Simulation summary

Ir-Co compound IrCo2 [P-3m1, no. 164], neutral hydrogen interstitial (H_{i}), calculated in a cell of 27 atoms
functional: GGA-PBEsol
remark: not the ground state
largest shift of a host atom: 0.041 Å